{"compound": "CaMgSnPBr3", "space_group": "Pmmm", "method": "SCAN", "remark": "doubtful: the cell and its end members may not have kept one structure", "alloy formation enthalpy from the P4/mmm parent compounds Mg2SnPBr3 and Ca2SnPBr3 [meV per atom]": 13.77}